Si0.5Ge0.5(100)-(2×1), with one H on each dimer atom, etch step (*GeH)(*Si)2SiF + HF(g) + H2O(g) → (*Si)2SiF2 + *GeH2 + H2O(g) (HF breaking the Si-Ge dimer bond, with H2O as the proton's relay), at the Si that starts bonded to F at 1.62, Si at 2.35, Si at 2.36 and Ge at 2.46 Å, whose 2.46 Å bond breaks, 1.22 nm² cell by HSE06-D3(BJ)//r2SCAN+rVV10 with a ωB97M-V cluster correction (remark: r2SCAN+rVV10 missed its lab check on barriers; one random arrangement of the alloy) => activation barrier (from the adsorbed state) 0.95 eV, transition-state energy (relative to the separated reactants) 0.19 eV, reverse barrier (from the adsorbed products) 1.91 eV, overall barrier (largest rise from any state to a later one, desorption included) 0.95 eV
Cu₂O(100) with 5.6×10¹⁴ cm⁻² bridging OH (copper native oxide model), reaction C4H9S* → C4H8 + SH* at a full inhibitor layer of butanethiol (bound by BuSH + OH* → C4H9S* + H2O; 5.6 per nm²), 1.43 nm² supercell by HSE06-D3(BJ)//r2SCAN+rVV10 (remark: r2SCAN+rVV10 missed its lab check on layers' densities and losses) => activation barrier 2.95 eV, reaction energy (to the adsorbed products) 1.06 eV, reaction energy (to the separated products) 1.52 eV, desorption energy of the gaseous product 0.47 eV
OH-terminated amorphous SiO₂ (4.1 OH/nm²), reaction O-H* + SiMe3(NEt2) → O-SiMe3* + HNEt2 (first ligand exchange), 1.45 nm² surface cell by HSE06-D3(BJ)//r2SCAN+rVV10 (remark: r2SCAN+rVV10 missed its lab check on barriers; a higher saddle may lie on the way; one patch of a glass that a learned potential made; the reference surface relaxed to a lower form; the saddle covers only a later part of the step) => activation barrier (from the start of the path) 0.64 eV, transition-state energy (relative to the separated reactants) -0.68 eV, reverse barrier (from the adsorbed products) 0.99 eV, overall barrier (largest rise from any state to a later one, desorption included) 0.64 eV
amorphous-phase Al₂O₃, reaction Al-O + H2S → Al-SH + H-O of one molecule with one Al-O bond, one bond chosen as representative, 1.82 Å long, coordination 5 O at the attacked Al and 3 Al at the leaving O, angles to the bond at that O 118° and 132° by PBE0-D3(BJ) on r2SCAN+rVV10 geometries (remark: barely checked against measurements; a learned potential made the glass; other bonds change too; probably about 0.2 eV too low, to judge by coupled cluster on molecules; the search is unsure in glasses with a metal; the attacked bond doesn't fully break) => activation barrier (from the molecule's lowest state beside the bond) 0.19 eV
bare Cu(111), reaction Ti(NMe2)4 → C8H23N4Ti* + H* (by C-H scission; Ti(NMe2)4 = tetrakis(dimethylamido)titanium), 0.88 nm² cell by rev-vdW-DF2//r2SCAN+rVV10 (remark: r2SCAN+rVV10 missed its lab check on barriers; crowded by its periodic images) => activation barrier (from the adsorbed state) 0.91 eV, transition-state energy (relative to the separated reactants) -0.06 eV
Si(110) covered by a monolayer of hydrogen (one atom bound to each uppermost Si), reaction Si-H* + SiCl4 → Si-SiCl3* + HCl, 1.25 nm² supercell by optB88-vdW//r2SCAN+rVV10 (remark: r2SCAN+rVV10 missed its lab check on barriers) => activation barrier (from the adsorbed state) 2.67 eV, transition-state energy (relative to the separated reactants) 2.25 eV
amorphous-phase ZrO₂, reaction Zr-O + NH3 → Zr-NH2 + H-O of one molecule with one Zr-O bond, breaking one 2.02 Å bond, chosen for its low saddle-point energy, between an attacked Zr with 6 O ligands and a leaving O linking 3 Zr at 130° and 132° to the bond by r2SCAN on r2SCAN+rVV10 geometries (remark: barely checked against measurements; a learned potential made the glass; other bonds change too; probably about 0.2 eV too low, to judge by coupled cluster on molecules; the search is unsure in glasses with a metal; includes the molecule's move from another atom, where it may react more easily; the attacked bond doesn't fully break) => activation barrier (from the molecule's lowest state beside the bond) 0.77 eV
otherwise hydrogen-covered (0001) face of GaN subjected to −3.0% strain parallel to the surface, reaction CH3* + H* → CH4(g) (recombinative desorption) at two neighbouring top atoms (Ga-CH3 and Ga-H), fractional H surface coverage 0.75, slab supercell with 0.99 nm² surface area per side by rev-vdW-DF2//r2SCAN+rVV10 (remark: r2SCAN+rVV10 missed its lab check on barriers) => activation barrier 2.32 eV, reverse barrier (from the adsorbed products) 0.48 eV
fluorinated m-HfO₂(-111) with 18.3 F/nm², ligand transfer F* + TiCl4 → Cl* + TiFCl3, which hands Cl to a top Hf atom (originally bonded to 5 F and 3 O; already with 1 Cl in place of as many F), 1.31 nm² surface cell by ωB97M-V//r2SCAN+rVV10 (remark: r2SCAN+rVV10 missed its lab check on barriers; the saddle may be that of another motion; the starting surface has a lower form; the surface is metastable, as it has a lower form) => activation barrier (from the adsorbed state) 0.36 eV, transition-state energy (relative to the separated reactants) -0.34 eV, reverse barrier (from an intermediate) 0.03 eV
Si₄₄O₆₆ model of amorphous SiOₓ with x = 1.5, reaction Si-Si + NH3 → Si-NH2 + H-Si of one molecule with one Si-Si bond, at one 2.34 Å bond picked as typical, with the attacked Si bonded to 2 O and 2 Si, and the leaving Si to 4 Si at angles of 96°, 97° and 104° to the bond by PBE0-D3(BJ) on r2SCAN+rVV10 geometries (remark: barely checked against measurements; the glass is a bond-switching model; other bonds change too; probably about 0.2 eV too low, to judge by coupled cluster on molecules; the highest of 2 saddles; includes the molecule's move from another atom, where it may react more easily) => activation barrier (from the molecule's lowest state beside the bond) 3.20 eV
clean Si0.75Ge0.25(001)-2×1, strained to the lattice of Si (−1.0%), reaction SiH2Cl2(g) → SiHCl2* + H* (dissociative adsorption; SiHCl2 goes to the Ge atom and H to the Si atom) at the two atoms of one dimer (bare Si and bare Ge), 2.36 nm² cell by rev-vdW-DF2//r2SCAN+rVV10 (remark: r2SCAN+rVV10 missed its lab check on barriers; one random arrangement of the alloy) => activation barrier (from the adsorbed state) 0.51 eV, transition-state energy (relative to the separated reactants) 0.05 eV, reverse barrier 1.88 eV, overall barrier (largest rise from any state to a later one) 0.51 eV
AlN(0001) with θ(NH₂) = 0.75 and θ(NH₃) = 0.25 per top-layer Al atom, reaction N-H* + Ru(chd)(CO)3 → N-Ru(CO)3(chd·H)* (with further changes of bonds; Ru(chd)(CO)3 = tricarbonyl(1,3-cyclohexadiene)ruthenium), 1.00 nm² supercell by ωB97M-V//r2SCAN+rVV10 (remark: r2SCAN+rVV10 missed its lab check on barriers; the polar slab has an unscreened field) => activation barrier (from the adsorbed state) 3.03 eV, transition-state energy (relative to the separated reactants) 2.35 eV
a-TiO₂ with a surface OH coverage of 4.1 per nm², reaction C4H12NOSi* + H2O → C4H13NOSi + OH* at a full inhibitor layer of bis(dimethylamino)dimethylsilane (bound by SiMe2(NMe2)2 + H* → SiC4H12N* + C2H7N; 2.0 per nm²), 1.46 nm² supercell by HSE06-D3(BJ)//r2SCAN+rVV10 (remark: r2SCAN+rVV10 missed its lab check on layers' densities and losses; a higher saddle may lie on the way; one patch of a glass that a learned potential made) => activation barrier (from the adsorbed state) 1.27 eV, transition-state energy (relative to the separated reactants) 0.61 eV
pristine TiN(100), reaction [C4H7O]* + Ru(chd)(CO)3 → [C4H7O]Ru(chd)(CO)2* + CO (Ru(chd)(CO)3 = tricarbonyl(1,3-cyclohexadiene)ruthenium) at a full inhibitor layer of butanal (bound by butanal → C4H7O* + ½ H2; 5.6 per nm²), 1.78 nm² supercell by r2SCAN+rVV10 (remark: not checked against measurements; from a constrained structure, not a true saddle; its electronic state is in doubt) => activation barrier (from the adsorbed state) 4.91 eV
W(110) (clean surface), reaction MoCl5 → MoCl4* + Cl* at a full inhibitor layer of butyltrihydroxysilane (bound by Si(nBu)(OH)3 → SiC4H11O3* + ½ H2; 5.4 per nm²), 1.48 nm² supercell by optB88-vdW//r2SCAN+rVV10 (remark: not checked against measurements; from a constrained structure, not a true saddle; the adsorbed precursor is ionized, so this holds only at about one per cell; the inhibitors move aside, over an unknown barrier) => activation barrier (from the adsorbed state) 5.84 eV
a-Si₃N₄ with 4.3 NH₂/nm² and 4.3 NH/nm², reaction N-H* + Hf(OiPr)4 → N-Hf(OiPr)3* + iPrOH (Hf(OiPr)4 = tetraisopropoxohafnium), 2.33 nm² supercell by ωB97M-V//r2SCAN+rVV10 (remark: r2SCAN+rVV10 missed its lab check on barriers; its edge-sharing tetrahedra may be unusually reactive; one patch of a glass that a learned potential made; the slab has a lower form) => activation barrier (from the adsorbed state) 1.09 eV, transition-state energy (relative to the separated reactants) -1.22 eV
Ru(0001) (clean surface), reaction C4H9S* + H2O → BuSH + OH* at a full inhibitor layer of butanethiol (bound by BuSH → C4H9S* + ½ H2; 5.7 per nm²), 1.57 nm² supercell by rev-vdW-DF2//r2SCAN+rVV10 (remark: r2SCAN+rVV10 missed its lab check on layers' densities and losses; a higher saddle may lie on the way) => activation barrier (from the adsorbed state) 1.01 eV, transition-state energy (relative to the separated reactants) 0.99 eV
α-AlF₃(01-12) with an added AlF₃ monomer, ligand transfer F* + SiCl4 → Cl* + SiFCl3, which hands Cl to the added Al atom (originally bonded to 5 F; already with 2 Cl in place of as many F), 1.92 nm² surface cell by rev-vdW-DF2//r2SCAN+rVV10 (remark: r2SCAN+rVV10 missed its lab check on barriers; a higher saddle may lie on the way; the barrier may be largely the molecule's release from another site) => activation barrier (from the adsorbed state) 0.74 eV, transition-state energy (relative to the separated reactants) 0.23 eV
H-Ge(110) surface with each top Ge atom singly terminated, etch step (*Ge)(*GeH)GeF2 + HCl(g) → (*Ge)GeClF2 + *GeH2 (HCl breaking the Ge-Ge chain bond; once the site has reacted with 1 HF), 1.36 nm² surface cell by HSE06-D3(BJ)//r2SCAN+rVV10 with a ωB97M-V cluster correction (remark: r2SCAN+rVV10 missed its lab check on barriers) => activation barrier (from the adsorbed state) 1.99 eV, transition-state energy (relative to the separated reactants) 1.75 eV, reverse barrier 1.26 eV
otherwise H-terminated 4H-SiC(000-1) with bilayer steps, reaction H(g) + Cl* → HCl(g) (abstraction by a radical) at a surface Si atom at a step's edge, co-adsorbed H on an adjacent Si, slab supercell with 2.62 nm² surface area per side by HSE06-D3(BJ)//r2SCAN+rVV10 (remark: r2SCAN+rVV10 missed its lab check on barriers) => activation barrier (from the adsorbed state) 0.57 eV, transition-state energy (relative to the separated reactants) 0.52 eV, reverse barrier (from the adsorbed products) 0.34 eV, overall barrier (largest rise from any state to a later one, desorption included) 0.57 eV
amorphous Ta2O5 with 4.7 OH per nm², reaction Ru(acac)2(CO)2 → Ru(acac)(CO)2* + acac* (Ru(acac)2(CO)2 = bis(acetylacetonato)dicarbonylruthenium), 1.27 nm² cell by HSE06-D3(BJ)//r2SCAN+rVV10 (remark: r2SCAN+rVV10 missed its lab check on barriers; crowded by its periodic images; from a constrained structure, not a true saddle; one patch of a glass that a learned potential made; the slab has a lower form) => activation barrier (from the adsorbed state) 1.78 eV
bare Co(0001), reaction [C5H7O2]* + MoO2Cl2 → Cl* + [C5H7O2]MoO2Cl* at a full inhibitor layer of acetylacetone (enol) (bound by Hacac → C5H7O2* + ½ H2; 2.7 per nm²), 1.47 nm² cell by rev-vdW-DF2//r2SCAN+rVV10 (remark: not checked against measurements; a structure isn't fully relaxed; from a constrained structure, not a true saddle; the adsorbed precursor is ionized, so this holds only at about one per cell) => activation barrier (from the adsorbed state) 0.49 eV